DFT results

With SCAN, we obtain for tetragonal SrAl2ZrO6 (P4/mmm) a lowest zone-center optical phonon frequency (negative if imaginary) of -247.2 cm-1.
With MACE-MPA-0 (machine-learned potential), we obtain for tetragonal TiCoAgAl (P4mm) ((001) plane strained biaxially by -2.4%) a lowest zone-center optical phonon frequency (negative if imaginary) of 94.07 cm-1.
With MACE-MPA-0 (machine-learned potential), we obtain for tetragonal Ce2MnN2Cl2 (I4/mmm) a lowest zone-center optical phonon frequency (negative if imaginary) of 73.07 cm-1.
Calculations on CuAu-I ordered InGaAs2 (P-4m2) with DFT-PBE yield a lowest zone-center optical phonon frequency (negative if imaginary) of 59.21 cm-1.